{"formula": "hexagonal BaCuSb", "sg": "P63/mmc", "xc": "r2SCAN+rVV10", "atomic volume [Å3/atom]": 28.7}
{"formula": "orthorhombic Ba2PtIrN2", "sg": "Pmmm", "xc": "DFT-r2SCAN", "atomic volume [Å3/atom]": 20.8}
{"formula": "trigonal LaGaBr", "sg": "P-3m1", "xc": "r2SCAN+rVV10", "atomic volume [Å3/atom]": 29.2}
{"formula": "Ca3CdBr8", "sg": "R-3m", "xc": "r2SCAN+rVV10", "atomic volume [Å3/atom]": 31.2}
{"formula": "tetragonal Cs2AlH5", "sg": "I4mm", "xc": "DFT-r2SCAN", "atomic volume [Å3/atom]": 20.8}
{"formula": "cubic Ba2PbTiO6", "sg": "Fm-3m", "xc": "DFT-r2SCAN", "atomic volume [Å3/atom]": 14.1}
{"formula": "LiSn2As3", "sg": "Cmc21", "xc": "DFT-r2SCAN", "atomic volume [Å3/atom]": 27.1}
{"formula": "cubic Zr2IrCu", "sg": "Fm-3m", "xc": "DFT-PBE", "atomic volume [Å3/atom]": 17.8}
{"formula": "tetragonal PaCoRuSi2", "sg": "I-4m2", "xc": "DFT-r2SCAN", "atomic volume [Å3/atom]": 15.5}
{"formula": "rhombohedral KPd3ZnS2", "sg": "R-3m", "xc": "DFT-PBE", "atomic volume [Å3/atom]": 24.1}
{"formula": "orthorhombic Ba3Sn2S", "sg": "Cmmm", "xc": "DFT-r2SCAN", "atomic volume [Å3/atom]": 38.2}
{"formula": "orthorhombic K2Zn2SbP", "sg": "Pmm2", "xc": "DFT-r2SCAN", "atomic volume [Å3/atom]": 27.9}